Computed values

According to ωB97M-V//ωB97X-D3(BJ), the gas-phase dissociation Ta(O)H(OiPr)2⁻ → Ta(O)H(OiPr) + OiPr⁻ (remark: not checked against measurements; the ion is at best metastable; a dipole-bound anion wouldn't show in this basis) has a dissociation energy at 0 K of 3.68 eV. At the ωB97M-V//ωB97X-D3(BJ) level, the reaction SrS⁺(g) → Sr⁺(g) + S(g) (remark: not checked against measurements) shows a dissociation energy at 0 K of 2.86 eV. According to ωB97M-V//ωB97X-D3(BJ), the gas-phase dissociation Mo(EtCp)(CO)(NO)⁻ → Mo(EtCp)(CO)⁻ + NO (remark: not checked against measurements; a ground state's spin is unsure) has a dissociation energy at 0 K of 3.80 eV. At the ωB97M-V//ωB97X-D3(BJ) level, the gas-phase dissociation AlMe2Et⁺ → AlMe2 + C2H5⁺ (remark: not checked against measurements) shows a dissociation energy at 0 K of 3.02 eV. According to ωB97M-V//ωB97X-D3(BJ), the gas-phase dissociation ReO2Cl2⁻ → ReO2Cl⁻ + Cl (remark: not checked against measurements) has a dissociation energy at 0 K of 3.64 eV. At the ωB97M-V//ωB97X-D3(BJ) level, anion dissociation (CrF$_3$⁻ → CrF$_2$ + F⁻, gas phase) (remark: not checked against measurements) shows a dissociation energy at 0 K of 3.68 eV. According to ωB97M-V//ωB97X-D3(BJ), the reaction CClBrI⁺(g) → CClBr(g) + I⁺(g) (remark: not checked against measurements) has a dissociation energy at 0 K of 4.17 eV. At the ωB97M-V//ωB97X-D3(BJ) level, the gas-phase dissociation SiEt(NMe2)⁺ → Si(NMe2)⁺ + C2H5 (remark: not checked against measurements) shows a dissociation energy at 0 K of 1.68 eV. At the ωB97M-V//ωB97X-D3(BJ) level, anion dissociation (SiHI$_2$⁻ → SiI$_2$ + H⁻, gas phase) (remark: not checked against measurements) shows a dissociation energy at 0 K of 4.12 eV. According to ωB97M-V//ωB97X-D3(BJ), the gas-phase dissociation SiMe(NC4H8)⁻ → Si(NC4H8) + CH3⁻ (ligand: pyrrolidino) (remark: not checked against measurements; more diffuse functions might bind the anion more; the ion is at best metastable) has a dissociation energy at 0 K of 2.90 eV. According to ωB97M-V//ωB97X-D3(BJ), the gas-phase dissociation SiF3(hfac)⁺ (rearranged) → SiF3 + hfac⁺ (rearranged) (hfac: hexafluoroacetylacetonato) (remark: not checked against measurements) has a dissociation energy at 0 K of 4.24 eV. At the ωB97M-V//ωB97X-D3(BJ) level, the gas-phase dissociation Zr(MeCp)Me⁺ → ZrMe + MeCp⁺ (remark: not checked against measurements; a ground state's spin is unsure) shows a dissociation energy at 0 K of 6.83 eV.